Simulation summary

WCu8 [I4/mmm] / DFT-HSE06 / atomic volume: 12.5 Å^3/atom
CS2 [P4_2/mnm], at p = 3 GPa / DFT-HSE06 / calculated direct gap Eg,dir: 3.210 eV
Ta2InSe2S2 [Cc], ordered, space group Cc, 71% unlike pairs / DFT (LDA) / DOS within ~0.4 eV of EF: 0.416 states/eV per atom
AgRhSi2 [P2_1/m] / DFT-r2SCAN (remark: doubtful: it includes the strain energy of another functional's geometry) / ΔEf: -0.22 eV atom⁻¹
Zr5NiZn4 [P4/mmm], +0.8% biaxial strain in the (001) plane / DFT-r2SCAN / atomic volume: 18.0 Å^3/atom
Cu3ZnTe4 [P-43m] / DFT-r2SCAN / lattice parameter a: 5.773 angstrom / ρ: 6.616 g/cm3 / average nearest-neighbor distance: 2.589 angstrom
GeTl2S4 [C2/m] / DFT-r2SCAN / ρ: 6.146 g/cm3 / average nearest-neighbor distance: 2.584 angstrom / lattice parameter a: 13.37 angstrom / b: 4.004 angstrom / c-axis lattice parameter: 6.670 angstrom / conventional-cell β: 112.7 deg
ordered Sn0.125Si0.875C [R3m], biaxially strained by -1% in the (0001) plane / GFN1-xTB (tight binding) / calculated direct gap Eg,dir: 2.384 eV
TiO2 [P6_222], relaxed from P6222 / DFT (LDA) / ΔEf: -3.17 eV atom⁻¹ [expt.: TiO2 (phase not stated): formation enthalpy = -944.7 kJ/mol, or -3.264 eV/atom (298 K)]
LiSmS2 [R-3m] / v2-sregTM / net spin moment: 1.25 μ_B/atom
La2Mn2CGa2 [C2/m] / PET-OMat-S (machine-learned potential) / G_Hill: 26.10 GPa / Young's modulus (Voigt–Reuss–Hill average): 68.03 GPa / Poisson's ratio (Hill): 0.304 / speed of sound (longitudinal, polycrystalline): 3.741 km/s / isotropic aggregate VS: 1.987 km/s / Debye temperature from elastic constants: 246.2 K
Sr3MgFe2O9 [P-3m1], -3% biaxial strain in the (0001) plane / vdW-DF-C09 / net spin moment: 0.00 μ_B/atom
C8H5BrN4 [P-1], at p = 3 GPa / DD-RSH-CAM / calculated direct gap Eg,dir: 4.609 eV
WPtGe [Pnma] / DFT-r2SCAN / lattice parameter a: 5.883 angstrom / b: 4.140 angstrom / c-axis lattice parameter: 7.490 angstrom / ρ: 16.44 g/cm3 / average nearest-neighbor distance: 2.467 angstrom
Ti5Se4 [I4/m], at 5 GPa / DFT-r2SCAN / volumetric strain: -4.822 %
Y4CuZnGa2 [R-3m] / DFT-r2SCAN / ρ: 5.805 g/cm3 / average nearest-neighbor distance: 3.045 angstrom / lattice parameter a: 5.015 angstrom / c-axis lattice parameter: 24.59 angstrom / average distance from the Y site to its first coordination shell: 3.194 angstrom
lacunar spinel Nb4GaS8, at p = 4 GPa / GFN1-xTB (tight binding) / DOS within ~0.4 eV of EF: 0.845 states/eV per atom
Mn3Ni5 [Cmmm], +1% uniaxial strain along [010] / DFT-PBEsol / atomic volume: 11.3 Å^3/atom
Sc6AsN5 [P31m], under biaxial strain of +1% in the (0001) plane, other dimensions fixed / SOGGA / strain energy: 2.718 meV/atom / mean in-plane normal stress in the tension-positive convention: 2.984 GPa
VCo3B2 [P6/mmm] / DFT-PBEsol / DOS within ~0.2 eV of EF: 0.790 states/eV per atom / G_Hill: 157.2 GPa / Young's modulus (Voigt–Reuss–Hill average): 397.6 GPa / elastic stiffness constant C11: 459.0 GPa / elastic stiffness constant C12: 144.2 GPa / elastic stiffness constant C13: 222.9 GPa
In2Al5P5N2 [R3m] / DFT-r2SCAN / ΔEf: -0.53 eV atom⁻¹
Ti2SSe3 [Pmm2] / r²SCAN+rVV10 / atomic volume: 21.7 Å^3/atom
Cd2IrO4 [P2/m], on the lattice of Mn2IrO4 / DFT-r2SCAN / speed of sound (longitudinal, polycrystalline): 5.218 km/s / isotropic aggregate VS: 2.059 km/s / Debye temperature from elastic constants: 311.1 K
Cd3HgS3Se [P4/mmm] / DFT-r2SCAN / DOS within ~0.2 eV of EF: 0.119 states/eV per atom